Computed values

| compound | case | functional | remark | net spin within the atom's Voronoi cell [electrons] |
|---|---|---|---|---|
| Si | interstitial zirconium, charge +2, spin 1, about C3v symmetry, nucleus: Si with 4 Si at 2.32 to 2.46 Å and 1 Zr at 2.57 Å, 2.57 Å from the atom with the most spin | DD-PBE0 on HSE06 geometries | - | 0.074 |
| m-HfO₂ | iron substituting for hafnium, charge 0, spin 2, about C1 symmetry, nucleus: Hf with 7 O at 2.04 to 2.23 Å, 3.13 Å from the atom with the most spin | DD-PBE0 on HSE06 geometries | the ground state is unsure | 0.002 |